Computed values

clean (111) facet of Cu, reaction HfCp(NMe2)3 → Hf(C5H5)(NMe2)2* + NMe2* (HfCp(NMe2)3 = (cyclopentadienyl)tris(dimethylamido)hafnium) at a full inhibitor layer of diethyl sulfide (bound by Et2S → C4H9S* + ½ H2; 2.7 per nm²), less one molecule per cell,, 1.48 nm² cell
functional: r2SCAN+rVV10
remark: not checked against measurements; an unconfirmed saddle; the inhibitors move aside, over an unknown barrier
TS energy relative to separated reactants: 0.19 eV
energy barrier with respect to the adsorbed state: 1.18 eV
transition-state destabilization by the inhibitor (positive if raised), inhibited minus uninhibited surface at their respective best sites: 0.97 eV